DFT results

Crystal & Space group & Case & Theory & Result \\
\hline
ScBC & P6_3/mmc, hexagonal & - & DFT-PBEsol & density of states within about 0.4 eV of the Fermi level 0.139 states/eV per atom \\
ZrO2 & P42/nmc & (100) surface, 5.4 Å film & DFT-PBEsol & ionization energy 4.74 eV \\